Computed values

Compound; System; Theory; Remark; Reactant adsorption energy (negative if bound) [eV]
(101) surface of α-cristobalite SiO₂ with 4.9 Q³ silanols per nm²; "reaction O-AlMe2* + glycol → O-AlMe(OCH2CH2OH)* + CH4 (co-reactant's ligand exchange; following O-H* + AlMe3 → O-AlMe2* + CH4; the grafted Al is bonded to one O and one OH of the surface), 1.63 nm² cell"; rev-vdW-DF2//r2SCAN+rVV10; "not checked against measurements; includes a rearrangement of the surface"; -1.24